| formula | case | functional | remark | result |
|---|---|---|---|---|
| H2O(ad) + O(ad) → 2 OH(ad) on NbSi2(10-12) (Si termination) | - | harmonic transition-state theory on r²SCAN+rVV10//rev-vdW-DF2 | the same calculation in rev-vdW-DF2 missed its lab check on barriers | log10 of the reverse rate coefficient in s⁻¹ per surface site at 300 °C, for unit coverages of the reacting species 5.4 |
| the reaction CH3OH* → CH3* + OH* on Ir(111) precovered with 1.9 (EtCp) per nm² | 1.61 nm² cell | harmonic transition-state theory on RPBE//rev-vdW-DF2 | - | log10 of the reverse rate coefficient in s⁻¹ per surface site at 300 °C, for unit coverages of the reacting species -9.6; log10 of the reactive sticking coefficient at 300 °C, neglecting site blocking by the layer -25.1 |
| COH(ads) → OH(ads) + C(ads) on Si-terminated CoSi2(111) | - | harmonic transition-state theory on RPBE//rev-vdW-DF2 | the surface itself rearranges; a lower minimum than the products' lies just after the saddle | log10 of the reverse rate coefficient in s⁻¹ per surface site at 300 °C, for unit coverages of the reacting species 3.2 |
| the reaction B2* → 2 B* on Si-terminated tetragonal MoSi2(112) | - | harmonic transition-state theory on optB88-vdW//rev-vdW-DF2 | the same calculation in rev-vdW-DF2 missed its lab check on barriers; the surface itself rearranges; an adsorbed atom has sunk below the surface; the barrier may be far too high, as the path may not begin at the reactant's lowest pose; only an estimate, as no saddle converged | log10 of the reverse rate coefficient in s⁻¹ per surface site at 300 °C, for unit coverages of the reacting species 3.7 |
| *MoCl3 → *MoCl2 + *Cl over Mo(321) | - | harmonic transition-state theory on RPBE//rev-vdW-DF2 | no saddle, as the path falls straight to the products; a reactant or product has no intact minimum; further bonds break past the saddle | log10 of the reverse rate coefficient in s⁻¹ per surface site at 300 °C, for unit coverages of the reacting species 3.7 |
| the reaction SiHCl3* → SiHCl2* + Cl* on Ni/Si-terminated NiSi(111) | - | harmonic transition-state theory on RPBE//rev-vdW-DF2 | a lower path, on which other bonds change too, may exist | log10 of the reverse rate coefficient in s⁻¹ per surface site at 300 °C, for unit coverages of the reacting species -5.5; log10 of the reactive uptake coefficient per gas-surface collision at T = 300 °C -13.3 |
| dissociation of adsorbed SiH2F2 into adsorbed SiH2F and adsorbed F on the Si-terminated (021) surface of C49-TiSi2 (indexed with a < c < b) | - | harmonic transition-state theory on RPBE//rev-vdW-DF2 | - | log10 of the reverse rate coefficient in s⁻¹ per surface site at 300 °C, for unit coverages of the reacting species 1.4; log10 of the reactive uptake coefficient per gas-surface collision at T = 300 °C -14.1 |
| H2* → 2 H* on Cp-precovered Ru(10-15) (2.4 Cp/nm²) | 1.69 nm² surface supercell | harmonic transition-state theory on RPBE//rev-vdW-DF2 | the search may have missed a lower arrangement of the layer | log10 of the reverse rate coefficient in s⁻¹ per surface site at 300 °C, for unit coverages of the reacting species 8.4; log10 of the reactive sticking coefficient at 300 °C, neglecting site blocking by the layer -0.2 |
| reaction dmap* → CH3N(CH3)CH2CH(CH2)O* + H* on Al-terminated θ-CuAl2(001) | dmap: 1-dimethylamino-2-propoxide | harmonic transition-state theory on optB88-vdW//rev-vdW-DF2 | the same calculation in rev-vdW-DF2 missed its lab check on barriers; the surface itself rearranges | log10 of the reverse rate coefficient in s⁻¹ per surface site at 300 °C, for unit coverages of the reacting species 0.5 |
| surface reaction SiH3CH3(a) → CH3(a) + SiH3(a) on (Sc,Si)-terminated ScSi(010) in the c < a < b axis convention | - | harmonic transition-state theory on rev-vdW-DF2 | this method missed its lab check on barriers; the program warned about an electronic state | log10 of the reverse rate coefficient in s⁻¹ per surface site at 300 °C, for unit coverages of the reacting species 7.6 |
| elementary step CCHCHCHCCHCHC* → CHCHCHC* + CCHCHC* on Rh(111) at an O precoverage of 6.0 nm⁻² | 1.01 nm² surface supercell | harmonic transition-state theory on RPBE//rev-vdW-DF2 | the layer rearranges into a higher form than its reference, and a lower one may exist; may be too fast, as any rise to the separated fragments isn't counted | log10 of the reverse rate coefficient in s⁻¹ per surface site at 300 °C, for unit coverages of the reacting species 5.5 |
| *CH3O → *HCHO + *H on TaSi2(10-12) (Si-terminated) | - | harmonic transition-state theory on r²SCAN+rVV10//rev-vdW-DF2 | the same calculation in rev-vdW-DF2 missed its lab check on barriers; the surface itself rearranges | log10 of the reverse rate coefficient in s⁻¹ per surface site at 300 °C, for unit coverages of the reacting species 1.0 |
| splitting of CH2NH* into CH2* and NH* on the tetragonal WSi2(112) surface with silicon as the outermost layer | - | harmonic transition-state theory on optB88-vdW//rev-vdW-DF2 | the same calculation in rev-vdW-DF2 missed its lab check on barriers; the surface itself rearranges | log10 of the reverse rate coefficient in s⁻¹ per surface site at 300 °C, for unit coverages of the reacting species -2.9 |
| the reaction SiFI* → SiI* + F* on Ni-terminated δ-Ni2Si(100) (axes b < a < c) | - | harmonic transition-state theory on r²SCAN+rVV10//rev-vdW-DF2 | the same calculation in rev-vdW-DF2 missed its lab check on barriers; a bond is so stretched that an adsorbate may be little more than its pieces | log10 of the reverse rate coefficient in s⁻¹ per surface site at 300 °C, for unit coverages of the reacting species 7.9 |
| dissociation of adsorbed AlHF into adsorbed AlF and H on the Al/Rh-terminated RhAl(110) surface | - | harmonic transition-state theory on rev-vdW-DF2 | this method missed its lab check on barriers | log10 of the reverse rate coefficient in s⁻¹ per surface site at 300 °C, for unit coverages of the reacting species 11.9 |
| the reaction SiF2I2* → SiFI2* + F* on Si-terminated MnP-type RhSi(011) (axes b < a < c) | - | harmonic transition-state theory on RPBE//rev-vdW-DF2 | the path may rise further; only an estimate, as no saddle converged; further bonds break past the saddle | log10 of the reverse rate coefficient in s⁻¹ per surface site at 300 °C, for unit coverages of the reacting species -2.1; log10 of the reactive uptake coefficient per gas-surface collision at T = 300 °C -10.5 |